Calculations on a neutral F vacancy in rhombohedral aluminum trifluoride (32-site supercell, μ_Al at the Al-rich limit) with LDA (remark: doubtful: it includes the strain energy of another functional's geometry) yield a ΔE$_{f}$ of 2.22 eV.
Calculations on the (010) surface of rammelsbergite (NiAs2) [Pnnm] (5.8 Å film) with PBEsol yield a D(E) averaged from about 0.2 eV below to about 0.2 eV above E$_{F}$ of 0.811 states/eV per atom.
Calculations on WC-type zirconium monosulfide [#187] with PBE yield a theoretical E$_{g}$ of 0.00 eV. As measured, ZrS (NaCl type, Fm-3m) has a band gap of 0 eV (a metal, no gap).
Calculations on a neutral Co vacancy in CsCl-type cobalt monoaluminide (simulation box of 32 atoms) with LDA yield a D(E) averaged from about 0.4 eV below to about 0.4 eV above E$_{F}$ of 0.451 states/eV per atom.